According to DFT-r2SCAN, polar orthorhombic (Pca21) HfO<sub>2</sub> with Sc on 6.25% of the cation sites and compensating vacancies on 1.56% of the O sites (film orientation (001), biaxial strain +1%, alloy model: one Hf<sub>30</sub>Sc<sub>2</sub>O<sub>63</sub> SQS, domain state: single, tensor axes: 1 = long axis, 3 = P direction from the fluorite reference) (remark: not checked against measurements) has a stiffness matrix element C11 of 317 GPa, a stiffness matrix element C22 of 389 GPa, a stiffness matrix element C33 of 387 GPa, a stiffness matrix element C23 of 121 GPa, a stiffness matrix element C13 of 90 GPa and a stiffness matrix element C12 of 111 GPa. At the DFT-HSE06 level, Pca21-phase Hf<sub>0.5</sub>Zr<sub>0.5</sub>O<sub>2</sub> doped with 6.25% La and 3.12% Si (cation-site basis) and containing 1.56% compensating O vacancies (O-site basis) (zero external stress, one Zr<sub>15</sub>Hf<sub>14</sub>La<sub>2</sub>SiO<sub>63</sub> SQS supercell, one domain, index 1 for the long axis and 3 for the polar axis, pointing along P relative to fluorite) (remark: not checked against measurements) shows a stiffness matrix element C11 of 304 GPa, a stiffness matrix element C22 of 355 GPa, a stiffness matrix element C33 of 348 GPa, a stiffness matrix element C23 of 123 GPa, a stiffness matrix element C13 of 99 GPa and a stiffness matrix element C12 of 114 GPa.